First-principles data

With DFT (r2SCAN), we obtain for LaMg$_{2}$PtSn (I4mm) a volume per atom of 23.9 Å^3/atom.